First-principles data

cubic Fe-Mo-Al compound Fe2MoAl (space group Fm-3m) by r2SCAN meta-GGA → shear modulus G 93 GPa, Young's modulus (Y) 234 GPa
Fe4Zn5 (space group I4/mmm) by r2SCAN meta-GGA → bulk elastic modulus 126 GPa
orthorhombic B2BaSe4 (space group Cccm) by r2SCAN+rVV10 → mass per unit volume 4.63 g/cm³, ΔE vs. competing phases 16 meV per atom, cohesive energy 4.51 eV atom⁻¹
La3SiN (space group Pnma) by r2SCAN meta-GGA → magnetic moment 0.14 μB per atom